DFT results

- Ge2SnF8, neutral F-site vacancy (site 1 of 3) in a sheet, cell size N_atoms = 33: vdW-DF2 (remark: doubtful) E_vac − E_CBM 5.62 eV